First-principles data

Ga6Mg5 [P6_3/mcm] / r2SCAN / interband imaginary permittivity ε″ at 0.5 eV: 85 / interband imaginary permittivity ε″ at 0.75 eV: 60 / interband imaginary permittivity ε″ at 1 eV: 45 / interband imaginary permittivity ε″ at 1.25 eV: 38 / interband imaginary permittivity ε″ at 1.5 eV: 39 / interband imaginary permittivity ε″ at 2 eV: 35
Bi2AuBa5O [P4/mmm] / r²SCAN+rVV10 / interband imaginary permittivity ε″ at 3 eV: 7.2 / interband imaginary permittivity ε″ at 5 eV: 5.6
InCu2La8 [C2/m] / r2SCAN / interband imaginary permittivity ε″ at 3 eV: 8.5 / interband imaginary permittivity ε″ at 5 eV: 5.0
Ru6VTi5 [Immm] / r2SCAN / interband imaginary permittivity ε″ at 3 eV: 29 / interband imaginary permittivity ε″ at 5 eV: 15
In5Ga [Cmmm] / r2SCAN / interband imaginary permittivity ε″ at 0.5 eV: 77 / interband imaginary permittivity ε″ at 0.75 eV: 37 / interband imaginary permittivity ε″ at 1 eV: 40 / interband imaginary permittivity ε″ at 1.25 eV: 49 / interband imaginary permittivity ε″ at 1.5 eV: 30 / interband imaginary permittivity ε″ at 2 eV: 17
PdZr3O [Cmcm] / r2SCAN / interband imaginary permittivity ε″ at 3 eV: 10 / interband imaginary permittivity ε″ at 5 eV: 8.4
Y2ScCu6 [P6/mmm] / r2SCAN / interband imaginary permittivity ε″ at 0.5 eV: 75 / interband imaginary permittivity ε″ at 0.75 eV: 61 / interband imaginary permittivity ε″ at 1 eV: 39 / interband imaginary permittivity ε″ at 1.25 eV: 26 / interband imaginary permittivity ε″ at 1.5 eV: 18 / interband imaginary permittivity ε″ at 2 eV: 7.3
Ni2YbSi2 [I4/mmm] / r2SCAN / interband imaginary permittivity ε″ at 3 eV: 8.2 / interband imaginary permittivity ε″ at 5 eV: 7.3
Al20V2Sc [Fd-3m] / r2SCAN / interband imaginary permittivity ε″ at 0.5 eV: 151 / interband imaginary permittivity ε″ at 0.75 eV: 123 / interband imaginary permittivity ε″ at 1 eV: 89 / interband imaginary permittivity ε″ at 1.25 eV: 58 / interband imaginary permittivity ε″ at 1.5 eV: 41 / interband imaginary permittivity ε″ at 2 eV: 29
GeNbS3 [Pnma] / r²SCAN+rVV10 / interband imaginary permittivity ε″ at 0.5 eV: 5.4 / interband imaginary permittivity ε″ at 0.75 eV: 4.3 / interband imaginary permittivity ε″ at 1 eV: 6.4 / interband imaginary permittivity ε″ at 1.25 eV: 16 / interband imaginary permittivity ε″ at 1.5 eV: 13 / interband imaginary permittivity ε″ at 2 eV: 7.6
Sc4O3N [Pm-3m] / r2SCAN / interband imaginary permittivity ε″ at 0.5 eV: 37 / interband imaginary permittivity ε″ at 0.75 eV: 7.0 / interband imaginary permittivity ε″ at 1 eV: 3.4 / interband imaginary permittivity ε″ at 1.25 eV: 1.8 / interband imaginary permittivity ε″ at 1.5 eV: 1.5 / interband imaginary permittivity ε″ at 2 eV: 0.86
Ga3AuAg4Ba2 [P-4m2] / r2SCAN / interband imaginary permittivity ε″ at 3 eV: 4.8 / interband imaginary permittivity ε″ at 5 eV: 5.0
Pd5SiBi [P4/mmm] / r2SCAN / interband imaginary permittivity ε″ at 3 eV: 12 / interband imaginary permittivity ε″ at 5 eV: 6.4
Sn8Sr [I4/mmm] / r2SCAN / interband imaginary permittivity ε″ at 3 eV: 12 / interband imaginary permittivity ε″ at 5 eV: 2.6
AuAg2SbSe4 [I-4] / r²SCAN+rVV10 / interband imaginary permittivity ε″ at 3 eV: 9.1 / interband imaginary permittivity ε″ at 5 eV: 5.4
Ga3PtRu2 [Cmmm] / r2SCAN / interband imaginary permittivity ε″ at 0.5 eV: 27 / interband imaginary permittivity ε″ at 0.75 eV: 23 / interband imaginary permittivity ε″ at 1 eV: 21 / interband imaginary permittivity ε″ at 1.25 eV: 16 / interband imaginary permittivity ε″ at 1.5 eV: 15 / interband imaginary permittivity ε″ at 2 eV: 17
Mo5Nb6Ta [Cmmm] / r2SCAN / interband imaginary permittivity ε″ at 0.5 eV: 111 / interband imaginary permittivity ε″ at 0.75 eV: 46 / interband imaginary permittivity ε″ at 1 eV: 28 / interband imaginary permittivity ε″ at 1.25 eV: 25 / interband imaginary permittivity ε″ at 1.5 eV: 25 / interband imaginary permittivity ε″ at 2 eV: 21
Pd5Ni4 [I4/mmm] / r2SCAN / interband imaginary permittivity ε″ at 0.5 eV: 121 / interband imaginary permittivity ε″ at 0.75 eV: 72 / interband imaginary permittivity ε″ at 1 eV: 48 / interband imaginary permittivity ε″ at 1.25 eV: 35 / interband imaginary permittivity ε″ at 1.5 eV: 29 / interband imaginary permittivity ε″ at 2 eV: 18
PdRhGe [F-43m] / r2SCAN / interband imaginary permittivity ε″ at 0.5 eV: 13 / interband imaginary permittivity ε″ at 0.75 eV: 14 / interband imaginary permittivity ε″ at 1 eV: 16 / interband imaginary permittivity ε″ at 1.25 eV: 18 / interband imaginary permittivity ε″ at 1.5 eV: 21 / interband imaginary permittivity ε″ at 2 eV: 18
AlGaCo [Pnma] / r2SCAN / interband imaginary permittivity ε″ at 0.5 eV: 39 / interband imaginary permittivity ε″ at 0.75 eV: 28 / interband imaginary permittivity ε″ at 1 eV: 27 / interband imaginary permittivity ε″ at 1.25 eV: 25 / interband imaginary permittivity ε″ at 1.5 eV: 19 / interband imaginary permittivity ε″ at 2 eV: 12
Rh2Mg9Ca [I4_1/amd] / r2SCAN / interband imaginary permittivity ε″ at 3 eV: 6.4 / interband imaginary permittivity ε″ at 5 eV: 3.0
Y4CTe2S [P2/m] / r2SCAN / interband imaginary permittivity ε″ at 3 eV: 6.5 / interband imaginary permittivity ε″ at 5 eV: 9.0
Au6ScY5 [Immm] / r2SCAN / interband imaginary permittivity ε″ at 0.5 eV: 65 / interband imaginary permittivity ε″ at 0.75 eV: 48 / interband imaginary permittivity ε″ at 1 eV: 25 / interband imaginary permittivity ε″ at 1.25 eV: 11 / interband imaginary permittivity ε″ at 1.5 eV: 6.8 / interband imaginary permittivity ε″ at 2 eV: 6.7
Al2Ag3La [Cmcm] / r2SCAN / interband imaginary permittivity ε″ at 3 eV: 14 / interband imaginary permittivity ε″ at 5 eV: 6.5